crystal, space group, system, functional, remark, result
hydroxylated (0001) slab of wurtzite ZnO (bridging OH: 5.6 nm⁻²), -, "surface O atom (bonded to H and Zn, and to B of the adsorbate; donating an H bond to O; 0.6 Å above the adsorbate-free surface's top heavy atom) beside reacted B2H6 (rearranged), coverage 0.92 per nm²", r2SCAN ΔSCF on r2SCAN+rVV10 geometries, "its lab check passed, but had no case like this; the slab has an unscreened polarization field; the slab's own field lowers the top's lines by roughly 0.2 eV against the substrate's; other products may be lower", "O 1s BE (vs. E_vac of the adsorbate-free surface, one-point calibration to experiment) 534.75 eV; O 1s BE shift from the substrate signal 1.48 eV; O 1s core-level shift excluding final-state screening, relative to the same line of the substrate 0.19 eV"
Nb3Al intermetallic, "Pm-3n, #223", "freestanding 0.46 nm (100) film, 3 atomic layers, both faces Al/Nb-terminated", r²SCAN, "magnetic here, unlike the bulk, perhaps spuriously; functionals differ widely on its moments", max. site magnetic moment 0.40 Bohr magnetons; lowest signed atom-resolved magnetic moment (positive along the largest moment) 0.00 Bohr magnetons; Σμ_i over all atoms in the 7-atom cell 1.67 Bohr magnetons
interstitial O near the Al2SiO5/GaN(0001) interface, -, "4.6 Å into the amorphous Al2SiO5 from interface 2, the N face, (000-1), of GaN against Al2SiO5, bonded to 2 Al + 1 O at charge 0, bonded to 2 Al at charge -2", HSE06, one site in one model; a metastable level; includes a wider rearrangement of the stack; the defect moves or rebonds away from this site; its depth differs with its charge; this method missed its lab check; includes rebonding, "defect transition level above the valence band of GaN for charge -1 → -2, without lattice relaxation after the transition 3.74 eV; lattice relaxation energy following the vertical -1 → -2 transition 2.80 eV; mass-weighted displacement ΔQ between charge states -1 and -2 20.2 amu^½ Å"
reaction Ru(C6H6)(tmm)* → Ru(cyclo[CCHCHCHCHCH])(tmm)* + H* on Ru(0001) precovered with 7.5 NH per nm², -, "1.59 nm² cell, tmm: trimethylenemethane", harmonic transition-state theory on optB88-vdW//rev-vdW-DF2, "the same calculation in rev-vdW-DF2 missed its lab check on clean surfaces' barriers; the layer has a lower arrangement that the search missed; the barrier may be too high, as the path starts above the reactants' lowest state; any barrier to entering the layer is left out; may be too fast, as any rise to the separated fragments isn't counted", "log10 γ (reaction probability per gas-phase collision with the surface, no blocking by the layer, 300 °C) -1.3"
short-circuited W(110)/Pca2_1-Hf0.5Zr0.5O2(001)/W(110) heterostructure, -, "8 cation planes thick, ordered alloy, bcc W strained to fit the film, single domain, polarization counted from cubic fluorite, with Sn in place of all the outermost cations at its top interface, polarized away from the top interface", r2SCAN+rVV10, not checked against measurements; an interface reacted, Δ(E_CBM − EF) at the top interface relative to the stoichiometric termination 0.76 eV
CHCHCHCCCH(ads) → CHCHCHCC(ads) + CH(ads) on hexagonal MoSi2(10-11) (Si termination), -, -, harmonic transition-state theory on rev-vdW-DF2, this method missed its lab check on barriers, log10 k_fwd (s⁻¹) at 200 °C -3.0; log10 k_fwd (s⁻¹) at 300 °C -0.1; log10 k_fwd (s⁻¹) at 400 °C 2.0
hexagonal BN, -, "nitrogen-on-boron antisite defect paired with aluminum substituting for boron, at the measured lattice, charge -1, spin 1/2, about C1 symmetry, nucleus: N with 2 B at 1.41 Å and 1 Al at 1.80 Å, 3.4 Å from the atom with the most spin", HSE06, "this charge is never the stable one; a lower, rearranged state exists", p contribution to the site's PAW-sphere spin magnetisation 0.030 electrons
protolytic elimination of HCl from NbCl4I + HI to form NbCl3I2 in the gas phase, -, -, transition-state theory with Eckart tunneling on ωB97M-V//ωB97X-D3(BJ), this method missed its lab check on rates, log10 of the reaction efficiency k/k_coll at 100 °C in the high-pressure limit -9.3; log10 of the reaction efficiency k/k_coll at 200 °C in the high-pressure limit -8.2; log10 of the reaction efficiency k/k_coll at 300 °C in the high-pressure limit -7.5; log10 of the reaction efficiency k/k_coll at 400 °C in the high-pressure limit -7.0
pristine (-111) facet of m-HfO2, -, "surface Hf atom (bonded to 6 O, and to N of the adsorbate; 0.8 Å below the adsorbate-free surface's top heavy atom; one of 2 alike) beside intact adsorbed ZrCp(NMe2)3, coverage 0.76 per nm²", r2SCAN on r2SCAN+rVV10 geometries, -, "ground-state q_Bader(Hf) 2.63 e; final-state partial charge on Hf from Bader analysis, including the charge of the core hole 2.75 e; initial-state Hf 4f7/2 CLS range over like atoms (max − min) 0.22 eV"
"hydrogen interstitial (H_i) in low-density amorphous InGaZnO4, density 5.24 g/cc", -, "168-atom sample no. 8, Fermi level at the conduction band minimum, against ½H2", HSE06, "a learned potential made the glass; the activation energy is too high, to judge by measurements", "formation plus migration energy for long-range diffusion, from the lowest-energy site, charge state +1 0.29 eV"
cadmium telluride (CdTe), -, "chlorine substituting for tellurium paired with arsenic substituting for tellurium, charge 0, Cs symmetry, atom: the defect's Cl, with 3 Cd as neighbours", PBEsol at r2SCAN's lattice, the structure may be metastable in r2SCAN, "ωE (stiffest axis, all other atoms clamped, 64-site cell, 1 k-point) 121 cm⁻¹"
amorphous InZnO_x (In/Zn = 2/1), -, "O atom (bonded to 2 In and 2 Zn; to 3 In and 2 Zn without the defect; 2.59 Å from the defect) at interstitial H (charge -1; as H on metal; nearest metals In at 1.9 Å, In at 1.9 Å, In at 2.5 Å, In at 3.1 Å and In at 3.4 Å)", r²SCAN, "not checked against measurements; a learned potential made the glass; the structure isn't a minimum in HSE06; usually not the lowest form at this charge; includes a lasting rearrangement of the glass; without the cell's charged background, about 0.2 eV higher per unit of positive charge; with the core hole its sign may differ", "O 1s XPS binding energy shift (initial-state approximation) referenced to the mean of all O sites in the defect-free film 0.19 eV; O 1s binding energy shift in the initial-state approximation, relative to the same atom without the defect -0.03 eV"
amorphous InGaO_x (In/Ga = 1/2), -, "O atom (bonded to 3 In and 1 Ga; 3.12 Å from the defect) at interstitial H (charge -1; as H on metal; nearest metals Ga at 1.7 Å, In at 1.9 Å, Ga at 3.0 Å, Ga at 3.3 Å and In at 3.3 Å)", LAK on r2SCAN geometries, such values missed their lab check; a learned potential made the glass; usually not the lowest form at this charge, nuclear quadrupole coupling constant C_Q of ¹⁷O -2.94 MHz
inward diffusive transport of F at the mixed Al–Co termination of CoAl(110), -, "the most weakly bound atom of an adsorbed layer of 4.4 F atoms/nm² (3 per cell), with the others left on the surface, from its most stable site on the surface to that up to 2.15 Å deep", rev-vdW-DF2 + harmonic transition-state theory, not checked against measurements, "log₁₀ k (T = 200 °C, k in s⁻¹) -34.8; log₁₀ k (T = 300 °C, k in s⁻¹) -26.5; log₁₀ k (T = 400 °C, k in s⁻¹) -20.7"
GaAs, F-43m, "Te on As's site at the Ga core of the perfect 60° dislocation, Burgers vector 1/2⟨110⟩, line along ⟨110⟩, glide plane (111), core structure: glide set, with a 5/7 ring and a single period, one defect per 16.0 Å of line", r²SCAN, "this method missed its lab check in Si; includes the potential of a charged line, which depends on the cell", binding energy to the dislocation in charge state +1 (positive = attractive) 0.33 eV
Si, -, "vacancy paired with a substitutional sulfur impurity, in its lowest form at each charge", HSE06, the spin is unsure; it may have changed its form; a charge isn't stable at this strain, "charge transition level ε(0/-1) relative to the VBM at -2% biaxial strain in the (001) plane, most favorable defect orientation 1.089 eV; ε(0/-1) − E_VBM for the lowest-energy orientation under [110] uniaxial stress at -1% strain 1.060 eV"
the aqueous oxidation of the Si-Si bond of Si(OSiH3)(SiH3)(OH)-SiH3 (a cluster model of silicon with oxygen) by peracetic acid, -, "3 further explicit waters, etchant at 1 mol/L, multistep oxidation", ωB97M-V/SMD//B3LYP-D4, "this method missed its lab check; no saddle was found, so a constrained structure stands in for it", activation free energy from the separated reactants to the first transition state (Si–O bond formation) at 25 °C 69.8 kJ/mol
Bi atom occupying an Nb site in amorphous NbN, -, mean over sites, r²SCAN, not checked against measurements; a learned potential made the glass, substitution energy with bulk Bi and bulk Nb as reference states 4.81 eV
interstitial H in amorphous In-Sn-Zn oxide (In:Sn:Zn = 1:1:1), -, -, HSE06 (relaxed in HSE06), a learned potential made the glass; probably too shallow; leaves out levels buried in the valence band, "scatter (standard deviation) over sites of the occupied Kohn-Sham level of H, q = -1 0.19 eV"
Zn2SiO4 (amorphous), -, "reaction Zn-O + HF → Zn-F + H-O of one molecule with one Zn-O bond, at one 1.95 Å bond picked as typical, with the attacked Zn bonded to 4 O, and the leaving O to 1 Si and 2 Zn at angles of 109° and 135° to the bond, before the molecule comes", r2SCAN+rVV10, a learned potential made the glass, net atomic charge on the attacked Zn (Bader) 1.37 e; AIM charge on the departing oxygen atom -1.47 e
4H-SiC, -, "vacancy on the silicon sublattice paired with scandium substituting for silicon, on the quasi-cubic site of Si and the quasi-cubic site of Si, net spin 1 μB at charge 0 and 2 μB at charge -1", HISS, the same atoms are lower as another defect; the spin is unsure; may be a broken-symmetry spin state; such values missed their lab check, "vertical emission energy for radiative capture of an electron by the defect in charge state 0 1.71 eV; vertical electron photoionization energy of the defect in charge state -1 2.77 eV; classical (Franck-Condon) emission energy for radiative hole capture at charge -1 0.91 eV; vertical optical ionization energy, hole to the valence band, initial charge state 0 1.97 eV"
amorphous In-Ga-Zn-O (In:Ga:Zn = 3:1:2), -, "O atom (bonded to 2 In and 1 Ga; 2.79 Å from the defect) at interstitial H (charge -1; as a hydroxyl; nearest metals Ga at 2.3 Å, In at 2.6 Å, In at 2.8 Å, In at 2.8 Å and Ga at 3.0 Å)", LAK on r2SCAN geometries, "such values missed their lab check; a learned potential made the glass; it may ionize in a larger cell; metals trap two of the electrons, and in HSE06 such forms are almost never as stable as charge +1", nuclear quadrupole coupling constant C_Q of ¹⁷O 3.95 MHz
2H-MoSe2, -, "interstitial palladium, with the pure elements as reservoirs", r2SCAN+rVV10 with HSE06 band edges, a lower state may be missing; not checked against measurements, defect formation enthalpy with the Fermi energy at midgap 1.37 eV; lowest-formation-energy charge state at midgap 0.00 e
"Mo(110), with half a layer of O in threefold hollows (2×1)", -, "Hf atom (bonded to 10 C and 2 Cl, and to O of the surface) of intact adsorbed HfCp2Cl2, coverage 0.89 per nm²", RPBE ΔSCF on r2SCAN+rVV10 geometries, not checked against measurements; less sure for a transition metal in a compound, "core-level Hf 4f7/2 binding-energy shift (relative to Hf bonded to 2 Cl and 10 C in gaseous HfCp2Cl2, after adding the adsorbate-free surface's work function) -0.38 eV"